First-principles data

## H/Si(110) (H-capped everywhere but the reacting site), band of the Si-H stretch of SiH bonded to three Si (2 modes per cell) at the reacting site after the step SbH3(g) → SbH2* + H* (at two bonded surface atoms (bare Si and bare Si)), lateral cell size 1.3 nm²
rev-vdW-DF2 results
remark: not checked against measurements; the product may have lower forms
per-cell infrared absorption intensity for light polarized normal to the surface: 15 km/mol

## α-cristobalite SiO₂(101) surface with 4.9 single silanol groups per nm², band of the Si-O stretch of OH bonded to Si (mixed with the motion of the slab's own bonds; bend of OH bonded to Si; the higher in wavenumber of 2 such; one mode per cell) at the reacting site after the step O-H* + SiPh(OMe)3 → O-SiPh(OMe)2* + MeOH, lateral cell size 1.6 nm²
DFT-PBEsol results
remark: not checked against measurements; the product may have lower forms; rough, from few k-points
IR band intensity per simulation cell (sum over both field directions parallel to the surface): 42 km/mol

## β-Si₃N₄(0001) with 6.0 NH₂/nm² and 6.0 NH/nm², band of the Si-N stretch of NH2 bonded to Si (mixed with the motion of the slab's own bonds; one mode per cell) at the reacting site before the step N-H* + SiMe3Cl → N-SiMe3* + HCl, lateral cell size 1.5 nm²
r²SCAN+rVV10 results
remark: not checked against measurements
per-cell infrared absorption intensity for light polarized normal to the surface: 22 km/mol